1. Au₅Ag₂(0 0 1) slab (space group #15), 14.9 Å film: HSE06 E_vac − EF 4.60 eV
2. CsPo (space group P63/mmc), (11-20) surface, 6.2 Å film: r2SCAN+rVV10 (remark: doubtful) E_vac − EF 1.89 eV
3. cuprous iodide (CuI), neutral I-on-Cu antisite defect (ICu) in a sheet, 36-atom cell: optPBE-vdW (remark: doubtful: a label or description may not fit the structure that was computed) E_vac − EF 5.10 eV
4. Sr₂AuCu(0 1 0) slab (space group #11), 6.7 Å film: HSE06 E_vac − EF 2.78 eV
5. Zr₃TiAs₄(112̄0) slab (space group #156), 9.3 Å film: MVS E_vac − EF 3.99 eV
6. PtAl₄Ge(1 0 1) slab (space group #123), 13.8 Å film: HISS+SOC (remark: doubtful) E_vac − EF 4.00 eV
7. SrRhNiSb2 (space group P4/nmm), (100) surface, 8.9 Å film: PBEsol E_vac − EF 3.93 eV
8. LaRhSi2 (space group P21/m), (100) surface, 8.8 Å film: optB88-vdW E_vac − EF 3.02 eV